DFT results

Si2H6 adsorbed on Si-terminated PtSi(011) (axes b < a < c) by r2SCAN+rVV10//rev-vdW-DF2 (remark: the same calculation in rev-vdW-DF2 missed its lab check) => surface binding energy of the adsorbate, Eb (negative if bound) -0.37 eV, ΔE_form (ref. SiH4(g) and H2(g)) -0.25 eV
N2H4 adsorbed on dried amorphous SiO2, with strained, exposed Si and 1.4 free OH per nm², coverage 0.69 per nm², intact by RPBE-D3//r2SCAN+rVV10 (remark: the same calculation in r2SCAN+rVV10 missed its lab check; one small patch, and a learned potential made the glass; the surface is metastable, as it has a lower form) => adsorption energy, negative when adsorption is favourable -1.61 eV
Mo(NMe2)4 adsorbed on bare Mo(110), molecularly adsorbed at 0.89 per nm² by r2SCAN+rVV10 (remark: this method missed its lab check; partly dissociated, with a bond stretched by over 18%) => adsorption energy, negative when adsorption is favourable -4.31 eV
atomic O adsorbed on fluorinated α-Al2O3(1-102), with 8.2 terminal F and 8.2 bridging F per nm², adsorbate density 0.82 nm^-2 by RPBE-D3//r2SCAN+rVV10 (remark: not checked against measurements; the gap nearly closes, so it's sensitive to the cell and method; the surface is metastable, as it has a lower form; a bond of the surface opens) => adsorption energy, negative when adsorption is favourable -0.93 eV, E(adsorbate/surface) − E(surface) − ½E(O2) 1.96 eV
Sn(NMe2)4 adsorbed on Si(111), with one H on each top Si atom, coverage 0.87 per nm², intact by rev-vdW-DF2//r2SCAN+rVV10 (remark: not checked against measurements) => adsorption energy, negative when adsorption is favourable -0.47 eV
HMe-amd adsorbed on Si-terminated MnP-type RhSi(011) (axes b < a < c), HMe-amd: N,N'-dimethylacetamidine by optB88-vdW//rev-vdW-DF2 (remark: the same calculation in rev-vdW-DF2 missed its lab check) => surface binding energy of the adsorbate, Eb (negative if bound) -2.13 eV, reaction energy to form it from the gases CH4, NH3 and H2 2.36 eV
CF2/monoclinic HfO2(-111) adsorption system, bare surface, molecularly adsorbed at 0.76 per nm² by r2SCAN+rVV10 (remark: not checked against measurements; at best metastable, as a reacted form is lower in r2SCAN+rVV10) => adsorption energy, negative when adsorption is favourable -1.99 eV
TaCl5 adsorption complex on Si0.5Ge0.5(100)-(2x1) at an hydrogen coverage of one atom per dimer atom, molecularly adsorbed at 0.82 per nm² by RPBE-D3//r2SCAN+rVV10 (remark: not checked against measurements; one random arrangement of the alloy) => adsorption energy, negative when adsorption is favourable -0.79 eV
NO/CoSi2(111) (Si-terminated, Si precoverage 16.1 nm⁻²), lateral cell area: 1.12 nm² by rev-vdW-DF2 (remark: this method missed its lab check on clean surfaces) => surface binding energy of the adsorbate, Eb (negative if bound) -1.15 eV, weakening of adsorption relative to the clean surface (positive if weaker) 0.58 eV
CH3 on Al/Ni-terminated NiAl(110) with 8.5 preadsorbed CO per nm², lateral cell area: 0.94 nm² by r2SCAN+rVV10//rev-vdW-DF2 (remark: the same calculation in rev-vdW-DF2 missed its lab check on clean surfaces) => surface binding energy of the adsorbate, Eb (negative if bound) -1.28 eV, weakening of adsorption relative to the clean surface (positive if weaker) 0.41 eV
H2S on clean β-Si3N4(10-10), molecularly adsorbed at 0.76 per nm² by RPBE-D3//r2SCAN+rVV10 (remark: not checked against measurements) => adsorption energy, negative when adsorption is favourable -1.06 eV
AlCl2F adspecies on the Al termination of Al3Ta(110) by RPBE//rev-vdW-DF2 (remark: the same calculation in rev-vdW-DF2 missed its lab check) => surface binding energy of the adsorbate, Eb (negative if bound) -1.61 eV, formation energy (reference phases: Al(s), HCl(g), HF(g), H2(g)) -4.72 eV